First-principles data

ωB97M-V/SMD//B3LYP-D4 with no outer waters predicts that [Si(C3H2O4)2(OH)2]2− in water (octahedral, singlet, ligand bound by 4 carboxyl O; ligand, in any protonation state: malonate) has a HOMO energy of -9.946 eV, a LUMO energy (may be a diffuse state) of 0.878 eV, a continuum solvation energy of -730.1 kJ/mol and a dipole moment (about the center of mass) of 5.93 D. r2SCAN molecular dynamics gives the recoil ejection of HfCl from the surface of initially bare monoclinic HfO2(-111), then modified (O replaced by 2 Cl: 0.8 per nm²) (kick along the outward normal to the group HfCl as a whole with ligands that it shared with its neighbours, which has 5 Hf-O, 1 Hf-Cl and 1 Cl-Hf bonds to the surface and whose Hf lies 1.77 Å below the highest atom, 1.31 nm² cell at 0 K, one trajectory after a recoil of 19.6 eV, the departing fragment being the kicked atoms with any ligands that hung on them, less any that have broken away) (remark: may be off, as the trajectory didn't conserve energy well) a magnetic moment within the departing fragment's atomic spheres (at 150.36 fs) of 0.00 μB, a magnetic moment within the departing fragment's atomic spheres (at 199.95 fs) of 0.00 μB, a magnetic moment within the departing fragment's atomic spheres (at 243.04 fs) of 0.00 μB, a magnetic moment within the departing fragment's atomic spheres (at 290.26 fs) of 0.00 μB and a magnetic moment within the departing fragment's atomic spheres (at 348.41 fs) of 0.00 μB. HISS gives the complex formed by a Be atom occupying a Si lattice site and a Cl atom occupying a C lattice site (Be_Si–Cl_C) in 4H-silicon carbide (at the hexagonal C site and the quasi-cubic Si site, total magnetic moment 0 μB (charge +1) and 1 μB (charge 0), metastable state of charge +1) (remark: from an extrapolated curve; such barriers missed their lab check, and real ones can be far lower) a classical capture barrier from the configuration-coordinate curves (hole capture at charge 0) of 2.24 eV. HSE06 on r2SCAN geometries gives an O atom (bonded to 3 In and 1 Ga; 3.55 Å from the defect) at an O vacancy (charge 0; the missing O was bonded to 2 In and 1 Ga; nearest metals Ga at 1.6 Å, In at 1.9 Å, In at 2.6 Å, Ga at 3.1 Å and In at 3.6 Å) in amorphous In-Ga mixed oxide with a molar In-to-Ga ratio of 2:1 (remark: such values missed their lab check; a learned potential made the glass) a quadrupole coupling C_Q of ¹⁷O of -2.19 MHz. DD-RSH-CAM predicts that a P atom occupying a Mg lattice site (P_Mg) in ordered Mg0.125Zn0.875Se (F-43m, #216) (ordered alloy) (remark: a charge may not be stable) has a transition level above valence band (+3/+2) of 0.84 eV, a transition level below conduction band (+3/+2) of 2.36 eV, a transition level above valence band (+2/+1) of 0.91 eV and a transition level below conduction band (+2/+1) of 2.29 eV. HSE06 predicts that the oxygen vacancy near the interface of a HfO2/SiO2 bilayer on (001)-oriented Si0.75Ge0.25 strained to the lattice parameter of Si (0.3 Å into the Si0.75Ge0.25 from interface 1, the upper (001) face of Si0.75Ge0.25 against SiO2, total charge 0, reaction: Si-Si + NH3 → Si-NH2 + H-Si) (remark: one path at one site in one model; the molecule starts bonded to another atom; not checked against measurements) has an energy of the initial state relative to the neutral site alone and NH3 in the gas of -1.68 eV. r2SCAN gives an O atom (bonded to 2 Ga and 1 Zn; 3.90 Å from the defect) at an O vacancy (charge 0; the missing O was bonded to 2 Ga and 1 Zn; nearest metals Ga at 1.5 Å, Ga at 1.6 Å, Zn at 2.4 Å, Zn at 3.1 Å and Ga at 3.2 Å) in amorphous Ga-Zn mixed oxide with a molar Ga-to-Zn ratio of 2:1 (remark: such values missed their lab check; a learned potential made the glass) a quadrupole coupling C_Q of ¹⁷O of 5.71 MHz and a field-gradient asymmetry η of 0.61. r2SCAN predicts that a Ga atom (bonded to 4 O; 3.16 Å from the defect) at an O vacancy holding one H (charge +1; as H on metal; the missing O was bonded to 1 In, 1 Ga and 2 Zn; nearest metals Ga at 1.8 Å, Zn at 2.0 Å, In at 2.5 Å, Zn at 2.6 Å and Ga at 3.2 Å) in amorphous In-Ga-Zn-O (In:Ga:Zn = 1:1:4) (remark: not checked against measurements; a learned potential made the glass; without the cell's charged background, about 0.2 eV higher per unit of positive charge; with the core hole its sign may differ) has an initial-state Ga 1s binding-energy shift (relative to its element's mean in the defect-free film) of -0.22 eV and an initial-state Ga 1s binding-energy shift (relative to the same atom without the defect) of 0.10 eV. rev-vdW-DF2//r2SCAN+rVV10 gives the reaction Pb* + 2 F* + 2 SiI4(g) → Pb vacancy + PbI2(g) + 2 SiFI3(g) at a top Pb atom (originally bonded to 7 F) on β-PbF2(111) (1.35 nm² cell) (remark: r2SCAN+rVV10 missed its lab check on which materials etch; may include a rearrangement of the surface; the vacancy's form may be peculiar to r2SCAN+rVV10) an overall reaction energy per atom removed of 1.01 eV. HSE06 ΔSCF gives an O atom (bonded to 4 Zr at 2.04 to 2.30 Å; 2.4 Å from the defect's centre; 6.0 Å into the amorphous ZrO2 from the other interface) at an O vacancy (charge +1; spin moment 1 μB; 5.7 Å into the amorphous ZrO2 from the interface) in a stack of ZrO2 on Al2O3 (both amorphous) (remark: atoms' shifts narrowly missed their lab check; one small model of the interface; the mean of any spin-split line) a core-level O 1s binding-energy shift (relative to the mean line inside the amorphous ZrO2 without the defect) of 0.92 eV. transition-state theory on PBEsol with r2SCAN+rVV10's prefactor predicts that one Sn adatom at the triangular-microfaceted B step of the Cu(111) surface (remark: the same calculation in r2SCAN+rVV10 missed its lab check on barriers; the prefactor is assumed, and may be tenfold off) has a rate per path of descending the step by exchange (25 °C) of 2.6e+10 s⁻¹ and a rate per path of descending the step by exchange (100 °C) of 5.5e+10 s⁻¹. transition-state theory with Eckart tunneling on PBE0-D3(BJ)//ωB97X-D3(BJ) predicts that the gas-phase ligand exchange Nb((CH3)3CN)(N(CH3)2)3 + SiH2I2 → Nb((CH3)3CN)(N(CH3)2)2I + SiH2IN(CH3)2 (remark: not checked against measurements; overstated, as the saddle lies below the reactants) has a log10 of the rate constant in cm³ molecule⁻¹ s⁻¹ (100 °C, high-pressure limit) of -11.4, a log10 of the rate constant in cm³ molecule⁻¹ s⁻¹ (200 °C, high-pressure limit) of -12.6, a log10 of the rate constant in cm³ molecule⁻¹ s⁻¹ (300 °C, high-pressure limit) of -13.4 and a log10 of the rate constant in cm³ molecule⁻¹ s⁻¹ (400 °C, high-pressure limit) of -13.9. HSE06 gives substitutional Hf (Hf_C) in cubic diamond (carbon) (lowest formation energy configuration for each q) a change in formation energy at a hydrostatic volume change of -1.5% (charge +1, Fermi level at the valence band top) of 691 meV, a change in formation energy at a hydrostatic volume change of +1.5% (charge +1, Fermi level at the valence band top) of -675 meV, a change in formation energy at -2% biaxial strain in the (001) plane in the most favourable orientation (charge +1, Fermi level at the valence band top) of 1686 meV, a change in formation energy at +2% biaxial strain in the (001) plane in the most favourable orientation (charge +1, Fermi level at the valence band top) of -1421 meV, a change in formation energy at -1% strain under uniaxial stress along [110] in the most favourable orientation (charge +1, Fermi level at the valence band top) of 299 meV and a change in formation energy at +1% strain under uniaxial stress along [110] in the most favourable orientation (charge +1, Fermi level at the valence band top) of -508 meV. r2SCAN-D4//ωB97X-D3(BJ) gives the reactant complex of the gas-phase ligand exchange Cu(iPr-amd) + Al(N(CH3)2)3 → Cu(N(CH3)2) + Al(N(CH3)2)2(iPr-amd) (singlet; iPr-amd: N,N'-diisopropylacetamidinate) (remark: not checked against measurements) an enthalpy at 298 K relative to the separated reactants of -188.8 kJ/mol. r2SCAN+rVV10 gives an N atom (bonded to 2 N, and to Co of the surface) of intact adsorbed benzotriazole on clean Si-Co-Si trilayer-terminated CoSi2(111) (adsorbate coverage of 0.91 per nm²) a shortest bond length N-N of 1.33 Å, a longest bond length N-N of 1.34 Å, a bond length N-Co (to the surface) of 1.87 Å and a height above the adsorbate-free surface's top heavy atom of 1.4 Å. HSE06 at r2SCAN's lattice predicts that the complex formed by an O vacancy defect and a H interstitial (v_O–H_i) in Cu2O (copper(I) oxide) (Pn-3m, #224) (-1 charge state, C_2v configuration) has a mean distance from H to 2 Cu neighbours (for the defect's H, 72-site cell, one k-point) of 1.685 Å. ωB97M-V/SMD//B3LYP-D4 predicts that the third transition state in the aqueous cleavage of the Si-O bond of Si(OH)2-O in the ring Si(OH)2O(SiH2O)3 (a cluster model of SiO2) by HF2⁻ with NH4⁺ (3 further explicit waters, etchant at 1 mol/L, its parts already together, associative path; at this point: Si-O breaks) has a Si-O Wiberg bond order (bond to the leaving group) of 0.24, an intrinsic atomic orbital charge on the central Si of 1.94 e and an intrinsic atomic orbital charge on the leaving O of -0.88 e. transition-state theory with Eckart tunneling on r2SCAN-D4//ωB97X-D3(BJ) predicts that the gas-phase protolysis Ti(N(CH3)2)2Cl2 + HCOOH → Ti(N(CH3)2)2(HCOO)Cl + HCl (remark: the same calculation in ωB97M-V missed its lab check on rates; a lower saddle may exist) has a log10 of the rate constant in cm³ molecule⁻¹ s⁻¹ (100 °C, high-pressure limit) of -14.9, a log10 of the rate constant in cm³ molecule⁻¹ s⁻¹ (200 °C, high-pressure limit) of -15.0, a log10 of the rate constant in cm³ molecule⁻¹ s⁻¹ (300 °C, high-pressure limit) of -15.0 and a log10 of the rate constant in cm³ molecule⁻¹ s⁻¹ (400 °C, high-pressure limit) of -15.0. rev-vdW-DF2//r2SCAN+rVV10 gives the reaction CH3* + H* → CH4(g) (recombinative desorption) at neighbouring atoms of two dimers in one row (Ge-CH3 and Ge-H) on Ge(001)-(2×1):H surface, apart from the reacting sites (2.56 nm² supercell) (remark: not checked against measurements) a reaction energy (to the separated products) of 0.87 eV, a reaction energy (to the adsorbed products, before desorption) of 0.74 eV and a desorption energy of the gaseous product of 0.14 eV. r2SCAN gives an O atom (bonded to 1 In and 2 Ga; 3.41 Å from the defect) at interstitial H (charge -1; as a hydroxyl; nearest metals Ga at 2.4 Å, Ga at 2.7 Å, Ga at 2.7 Å, In at 2.7 Å and In at 2.8 Å) in amorphous In-Ga-Zn oxide (In:Ga:Zn = 1:3:2) (remark: such values missed their lab check; a learned potential made the glass; metals trap two of the electrons, and in HSE06 such forms are almost never as stable as charge +1) a quadrupole coupling C_Q of ¹⁷O of 4.55 MHz and a field-gradient asymmetry η of 0.84. LC-ωPBE-D3(BJ)/SMD//B3LYP-D4 gives Ge-H bond oxidation by aqueous ClO⁻ (SiGe cluster model GeH(SiH3)2-H) (concerted oxidation with 3 additional explicit waters, etchant concentration 1 mol L⁻¹) (remark: this method missed its lab check; the change with temperature is unreliable; B3LYP-D4 and ωB97M-V disagree, so the saddle may be misplaced; only the oxidant's O transfer was searched, and its Cl transfer may be much faster; ωB97M-V's barriers for Ge and SiGe are far above those from measured etch rates) a log10 of the Eyring rate per bond in s⁻¹ (80 °C, 1 mol/L of etchant) of -11.4. r2SCAN+rVV10 predicts that the Ir(111) surface with a quarter monolayer of fcc-hollow O ((2×2) ordered) after taking up 23.6 F per nm² (1.02 nm² supercell) (remark: a rebuilt layer, which a real surface needn't reach) has a number of broken back bonds in the cell of 40. HSE06 predicts that the complex formed by a Ca atom occupying an Al lattice site and a Hf atom occupying an Al lattice site (Ca_Al–Hf_Al) in wurtzite aluminum nitride (P63mc, #186) (charge -1, spin 1/2, about C1 symmetry, nucleus: Hf with 5 N at 2.01 to 2.89 Å, part of the defect and with the most spin) (remark: hardly checked against measurements for such a metal; the orbital term is left out, and may be large; the isotropic part lacks core polarization) has an isotropic ¹⁷⁷Hf hyperfine coupling a of 128 MHz and an axial ¹⁷⁷Hf hyperfine coupling b (A∥ = a + 2b) of 21.1 MHz. HSE06-D3(BJ) on r2SCAN+rVV10 geometries predicts that an antiparallel bilayer of CdI2-type ZnBr2 on SnS2 in AbC BaC stacking (sites lettered from the bottom, anions in capitals, strained to a common lattice) (remark: not checked against measurements) has an electrostatic potential step (vacuum above minus below) of 73.3 mV.